First-principles data

monoclinic Ba2Co5Ge4 (C2/m) was studied in DFT (PBEsol), where its mean interatomic distance between barium and its 11 nearest neighbouring atoms equals 3.402 Å.